Within DFT (PBEsol), orthorhombic RhSn$_{4}$ (space group Ccce, orthorhombic) (remark: without LO-TO splitting) is found to have a highest phonon wavenumber at q = 0 (without LO–TO splitting) of 188 1/cm.
monoclinic Mo$_{3}$Si$_{4}$Zr$_{2}$ (space group P2$_{1}$/c, monoclinic) was studied in MACE-MPA-0 (machine-learned potential) (remark: without LO-TO splitting), where its highest phonon wavenumber at q = 0 (without LO–TO splitting) equals 393 1/cm.
Within PET-OMat-S (machine-learned potential), VMn2As (space group Fm-3m) (remark: without LO-TO splitting) is found to have a highest phonon wavenumber at q = 0 (without LO–TO splitting) of 289 1/cm.
Within DFT (PBEsol), orthorhombic Cu$_{5}$PtSc$_{6}$ (space group Cmmm, orthorhombic) (remark: without LO-TO splitting) is found to have a highest phonon wavenumber at q = 0 (without LO–TO splitting) of 266 1/cm.
Within PET-OMAD-S+D3(BJ) (machine-learned potential), rhombohedral CI$_{2}$Y$_{2}$ (space group R$\bar{3}$m, rhombohedral) (remark: without LO-TO splitting) is found to have a highest phonon wavenumber at q = 0 (without LO–TO splitting) of 454 1/cm.
Within DFT (PBEsol), V2FeNiSn2 (space group I-42d) (remark: without LO-TO splitting) is found to have a highest phonon wavenumber at q = 0 (without LO–TO splitting) of 291 1/cm.
Within PET-OMAD-S (machine-learned potential), tetragonal S$_{5}$Sn$_{4}$ (space group I4/m, tetragonal) (remark: without LO-TO splitting) is found to have a highest phonon wavenumber at q = 0 (without LO–TO splitting) of 212 1/cm.
Y2Hf2Ir3 (space group R-3m) was studied in DFT (PBEsol) (remark: without LO-TO splitting), where its highest phonon wavenumber at q = 0 (without LO–TO splitting) equals 192 1/cm.
Within PET-OMat-S (machine-learned potential), hexagonal Ga$_{5}$PtSc$_{3}$ (space group P$\bar{6}$2m, hexagonal) (remark: without LO-TO splitting) is found to have a highest phonon wavenumber at q = 0 (without LO–TO splitting) of 229 1/cm.
Within DFT (PBEsol), orthorhombic BiGaLaSb (space group C222$_{1}$, orthorhombic) (remark: without LO-TO splitting) is found to have a highest phonon wavenumber at q = 0 (without LO–TO splitting) of 207 1/cm.
Within DFT (PBEsol), rhombohedral F$_{6}$MgMn$_{2}$ (space group R$\bar{3}$, rhombohedral) (remark: without LO-TO splitting) is found to have a highest phonon wavenumber at q = 0 (without LO–TO splitting) of 506 1/cm.
Within EAM (force field), orthorhombic CoPd$_{2}$ (space group Immm, orthorhombic) (remark: without LO-TO splitting) is found to have a highest phonon wavenumber at q = 0 (without LO–TO splitting) of 222 1/cm.